DFT results

[vdW-DF] monoclinic Cu₂HgS₂SiTe₂ (C2, monoclinic), Ag substitutional on Cu, substitution level 1/8 (remark: doubtful: it includes the strain energy of another functional's geometry): substitutional energy = 0.0 eV
[HSE] monoclinic AgCr₄Se₃Te₅Zn (Cm, monoclinic): magnetization M = 0.8 Bohr magnetons per atom